Simulation summary

rev-vdW-DF2 gives 1-methoxy-2-methyl-2-propanol adsorbed on bare Cu(111) (coverage 1.14 × 10¹⁴ cm⁻², molecular state) a shortest bond from adsorbate O to surface Cu of 2.25 Å.